We ran DFT-r2SCAN on carbon on the silicon site (CSi) in 4H-SiC (most stable geometry for each charge state) (remark: not checked against measurements) and found that its algebraically smallest eigenvalue of P$_{ij}$, the elastic dipole tensor, in the 0 charge state (positive if the crystal expands) is -13.9 eV, its intermediate principal elastic dipole component, charge 0 (sign convention: positive = expansive) is -13.9 eV and its maximum eigenvalue of the elastic dipole tensor P$_{ij}$ for q = 0 (positive = expansive) is -13.6 eV.
We ran r²SCAN-D4//ωB97X-D3(BJ) on the gas-phase ion-pair dissociation e⁻ + AlBrI → AlBr⁺ + I⁻ + e⁻ (remark: not checked against measurements) and found that its thermodynamic threshold (T = 0 K) is 7.73 eV.
When interstitial C in monoclinic HfO2 [P21/c] (net spin 0 μB at charge 0 and 1 μB at charge -1, in a metastable form at charge -1) is calculated with DFT-HSE06 (remark: one charge is never the lowest (negative U); such values missed their lab check), the Franck–Condon shift d$_{FC}$ in charge state 0, from the geometry of charge state -1 is 1.93 eV, the dimensionless Huang–Rhys coupling constant S for the defect relaxing in charge state 0 from its charge -1 geometry is 60, the 1D effective phonon energy ħΩ, charge 0, 0/-1 CCD is 29 meV and the 1D effective phonon energy ħΩ, charge -1, 0/-1 CCD is 27 meV.
We ran DFT-r2SCAN on the chlorine interstitial (Cl$_{i}$) in CoAl [No. 221] (at 1 bar Cl$_2$, assuming no compound formation) (remark: not checked against measurements; run without spin, though r2SCAN would give the crystal moments; the small cell strains the interstitial, raising its energy) and found that its log10 of the chlorine solubility (atoms per host atom) at 100 °C is -109.0, its log10 of the chlorine solubility (atoms per host atom) at 400 °C is -62.4 and its log10 of the chlorine solubility (atoms per host atom) at 800 °C is -40.7.